A P atom (bonded to 3 H, and to Ru of the surface) of intact adsorbed PH3 on Ru(0001), with a quarter layer of O in hcp hollows (2×2) (coverage 0.99 per nm²) was studied in r2SCAN ΔSCF on r2SCAN+rVV10 geometries (remark: not checked against measurements; at best metastable, as a reacted form is lower), where its core-level P 2p3/2 binding-energy shift (relative to P bonded to 3 H in gaseous PH3, after adding the adsorbate-free surface's work function) equals -1.33 eV, its initial-state part of the P 2p3/2 shift (relative to P bonded to 3 H in gaseous PH3, after adding the adsorbate-free surface's work function) equals 1.82 eV and its final-state (screening) part of the P 2p3/2 shift (relative to P bonded to 3 H in gaseous PH3, after adding the adsorbate-free surface's work function) equals -3.15 eV.

Within PBEsol ΔSCF on r2SCAN+rVV10 geometries, a P atom (in Cl2P; bonded to 2 Cl, and to O and Ir of the surface) of reacted PCl3 (split into Cl2P (on Ir and O) and Cl (on Ir)) on (2×2) phase of fcc-site O on Ir(111) at 1/4 ML coverage (adsorption density 0.98 nm⁻²) (remark: not checked against measurements; other products may be lower) is found to have a core-level P 2p3/2 binding-energy shift (relative to P bonded to 3 Cl in gaseous PCl3, after adding the adsorbate-free surface's work function) of -2.19 eV.